Computed values

## ordered Mg0.5Zn0.5S(110) surface [I-42d, #122], 7.8 Å film
r2SCAN+D4 results
surface energy: 0.70 J m-2

## SnNi8As2(100) surface [P-1, #2], 12.3 Å film
PBEsol results
surface energy: 1.57 J m-2

## Sr3Ga4 [Immm], (100) surface, 6.4 Å film
MACE-MPA-0 (machine-learned potential) results
surface energy: 0.66 J m-2

## PdYAs2(101) surface [P4/nmm, #129], 11.1 Å film
HSE12s results
remark: doubtful: it includes the strain energy of another functional's geometry
surface energy: 0.86 J m-2

## InSc2N(001) surface [Cmcm, #63], 4.5 Å film
HSE12 results
remark: doubtful: it includes the strain energy of another functional's geometry
surface energy: 1.09 J m-2

## Mg2CaS3(10-10) surface [P-3m1, #164], 9.8 Å film
PBEsol+D3 results
remark: doubtful: it includes the strain energy of another functional's geometry
surface energy: 1.67 J m-2

## MoP (molybdenum monophosphide) [I4_1md, #109], (110) slab, 4.5 Å film
PET-MAD-S 1.6 (machine-learned potential) results
surface energy: 1.92 J m-2

## MgBa2As2(100) surface [Cmc2_1, #36], 6.8 Å film
HSE12s results
remark: doubtful: it includes the strain energy of another functional's geometry
surface energy: 0.84 J m-2

## Mg3Bi2 (trimagnesium dibismuthide) [R-3c, #167], (0001) slab, 14.3 Å film
PET-MAD-S 1.6 (machine-learned potential) results
surface energy: 0.38 J m-2

## Cs3AuGe4 [Pmmn], (001) surface, 12.2 Å film
HSE06 results
surface energy: 0.39 J m-2

## Y5CaSe6(010) surface [C2/m, #12], 18.1 Å film
r2SCAN results
surface energy: 0.99 J m-2

## AuPd5Mg4(110) surface [P4/mmm, #123], 9.1 Å film
PET-MAD-S 1.6 (machine-learned potential) results
surface energy: 1.20 J m-2

## BaCu2Te2 [Pnma], (010) surface, 4.4 Å film
BEEF-vdW results
remark: doubtful: it includes the strain energy of another functional's geometry
surface energy: 0.38 J m-2

## GaBNP [P3m1], (11-20) surface, 6.4 Å film
LDA results
remark: doubtful: it includes the strain energy of another functional's geometry
surface energy: 1.28 J m-2

## Ir4Ti4Zr5(110) surface [I4/m, #87], 7.5 Å film
PBEsol results
surface energy: 2.24 J m-2

## Bi2AgPt(10-10) surface [P-3m1, #164], 11.5 Å film
WC results
remark: doubtful: it includes the strain energy of another functional's geometry
surface energy: 0.70 J m-2

## rock-salt YSe [Fm-3m], (001) surface, 5.7 Å film
PET-OMAD-S (machine-learned potential) results
surface energy: 0.48 J m-2

## CuZrHfSi4(001) surface [Cmcm, #63], 7.3 Å film
HSE06 results
remark: doubtful: it includes the strain energy of another functional's geometry
surface energy: 1.91 J m-2

## Pd2Ca6Ge(10-10) surface [P-62m, #189], 6.7 Å film
BEEF-vdW results
remark: doubtful: it includes the strain energy of another functional's geometry
surface energy: 0.63 J m-2

## Mo2W3Nb4(10-10) surface [P-3m1, #164], 3.9 Å film
HSE06 results
remark: doubtful: it includes the strain energy of another functional's geometry
surface energy: 3.23 J m-2

## ZrHfAsP(11-20) surface [R3m, #160], 3.7 Å film
PET-OMat-S (machine-learned potential) results
surface energy: 1.39 J m-2

## AgY2Se(001) surface [Cmcm, #63], 6.2 Å film
PBEsol results
surface energy: 1.13 J m-2

## BiPd4Pt4(100) surface [I4/mmm, #139], 12.7 Å film
PBEsol results
surface energy: 1.91 J m-2

## AlSb [P42/mnm], (101) surface, 11.3 Å film
HSE06 results
surface energy: 0.56 J m-2